Calculated properties

Within HISS, W9Sn2Pt16 (Immm) (short dopant–dopant distance) (remark: doubtful: it includes the strain energy of another functional's geometry) is found to have a pair binding energy (negative = bound) of -0.228 eV.
Within PET-OMat-S (machine-learned potential), the V_Ga⁰ defect (site 2 of 5) in Sr2MgGa7 (P-4m2) (30-atom supercell, referenced to the pure elements) is found to have a defect formation enthalpy ΔH_f of 0.7 eV.
Within r2SCAN, Ni3Ag3Au2In16 (I222) is found to have a formation energy per atom of -0.1 eV/atom.
Within r2SCAN, the Al_Si defect (site 1 of 2) in Zr2Si (P31m) (1 in every 9 substituted) is found to have a lattice parameter a of 7.397 Å, a unit-cell parameter c of 3.799 Å, an avg. dopant–NN distance (9 neighbors) of 2.821 Å and a volumetric strain based on volume per atom of 0.862 %.
Within r2SCAN, the Pb_Ta⁰ defect in K3Ta2PbO9 (P-3m1) (30-atom supercell, referenced to the pure elements) is found to have a defect formation enthalpy ΔH_f of 10.6 eV.
Zn substituting for Fe in FeRh4Si2 (R-3m) (1 in 4) was studied in r2SCAN, where its lattice parameter a equals 4.062 Å, its unit-cell parameter c equals 20.00 Å, its avg. dopant–NN distance (8 neighbors) equals 2.509 Å and its volumetric strain based on volume per atom equals -0.164 %.
The Y_W defect in wolframite NiWO4 (1 in every 4 substituted) was studied in r2SCAN+rVV10 (remark: not the ground state), where its ΔE_sub equals 1.2 eV.
Within AM05, the ScNbGe (0 0 1) surface (P4/nmm) (14.8 Å slab) is found to have an E_surf of 1.2 J/m^2.